MgMn2Pt3 (P4/mmm) was studied in r²SCAN, where its number of 3d electrons per manganese atom in filled states equals 5.5, its Mn 3d-band center vs. E_F (occupied states) equals -3.45 eV, its number of 5d electrons per platinum atom in filled states equals 9.2 and its Pt 5d-band center vs. E_F (occupied states) equals -3.62 eV.